DFT results

r²SCAN predicts that α-IrSn4 has a formation energy of -0.17 eV/atom.
r2SCANh predicts that AlRe3O12 in R3c has an electronic permittivity of 2.62, a lowest optical vibration at Γ of 26 cm⁻¹ and a highest vibration at Γ, with the longitudinal shift of 1079 cm⁻¹.
HSE gives CeV4O12 in #60 a strongest infrared line in HSE06 of 787 cm⁻¹, a strength of the strongest infrared line in HSE06 of 8081 km/mol per formula unit, a strength per volume of all the infrared lines in HSE06 of 101.79 km/mol per Å³, a share of the strongest infrared line in the strength of all, in HSE06 of 27 % and a highest vibration at Γ, without the longitudinal shift, in HSE06 of 1077 cm⁻¹.
r²SCAN predicts that Ca4Al5O10(AsO4) in #8 has a shear modulus of 52 GPa and a Young's modulus of 133 GPa.